DFT results

Task: estimate the CCSD(T)//ωB97X-D3(BJ) result for gas-phase N₂H₄ activation by Ru(CO)₃ through oxidative addition to yield Ru(NH₂)₂(CO)₃ (remark: the same calculation in ωB97M-V missed its lab check on activation energies; spin-contaminated; a lower saddle may exist; its basis overbinds saddles with such heavy atoms, so the barrier is probably too low).
Answer: enthalpy barrier at 298 K with respect to the free reactants on the singlet potential energy surface -30.3 kJ mol⁻¹

Task: estimate the PBE0-D3(BJ) result for the gas-phase reaction Bi(NEtMe)3 + NH3 → Bi(NH2)(NEtMe)2 + HNEtMe (remark: not checked against measurements; the barrier from the reactants' complex may be much higher).
Answer: one-step barrier height in enthalpy at 298 K with respect to the free reactants 46.5 kJ mol⁻¹ and entropy of activation at 298 K and 1 bar (elementary step, from separated reactants) -156 J/(mol K)

Q: What does PW6B95-D3(BJ)//ωB97X-D3(BJ) give for the gas-phase abstraction Ni(dmap)2 + OH → Ni(CH3N(CH3)CH2CH(CH2)O)(dmap) + H2O (dmap: 1-dimethylamino-2-propoxide) (remark: the same calculation in ωB97M-V missed its lab check on activation energies)?
A: The enthalpy of activation at 298 K (doublet pathway, from separated reactants) is -27.2 kJ mol⁻¹.

Task: estimate the PBE0-D3(BJ) result for the gas-phase reaction SiCl3(NMe2) → SiHCl3 + MeN=CH2 (remark: not checked against measurements).
Answer: single-step enthalpy barrier at 298 K 308.9 kJ mol⁻¹ and ΔS^‡ for one step at 298 K, 1 bar -2 J/(mol K)

Q: What does PBE0-D3(BJ)//ωB97X-D3(BJ) give for the gas-phase ligand exchange WF6 + Al(C2H5)3 → W(C2H5)F5 + Al(C2H5)2F (remark: not checked against measurements)?
A: The enthalpy barrier at 298 K with respect to the free reactants on the singlet potential energy surface is 17.0 kJ mol⁻¹.

Q: What does PBE0-D3(BJ) give for the gas-phase reaction Al(CH3CH(CH3)O)(CH3)2 → AlH(CH3)2 + CH3C(CH3)O (remark: the same calculation in ωB97M-V missed its lab check on main-group barriers; the saddle lies below the separated products)?
A: The single-step activation enthalpy at 298 K is 130.2 kJ mol⁻¹ and the activation entropy ΔS‡ at 298 K, 1 bar, one step is -12 J/(mol K).

Q: What does ωB97M(2)//PBE0-D3(BJ) give for the gas-phase reaction Co(MeCp)(CO)2 + H2 → CoH(CO)2 + MeCpH (remark: not checked against measurements; the saddle lies below the separated products; the products need a change of spin; oxidative addition wasn't searched)?
A: The one-step barrier height in enthalpy at 298 K with respect to the free reactants is 181.9 kJ mol⁻¹.

Task: estimate the r2SCAN-D4//PBE0-D3(BJ) result for the gas-phase reaction LaCp3 + HF → LaCp2F + CpH (remark: not checked against measurements; the saddle lies below the separated products; the reactants first form a complex; the barrier from the reactants' complex may be much higher).
Answer: one-step barrier height in enthalpy at 298 K with respect to the free reactants -39.2 kJ mol⁻¹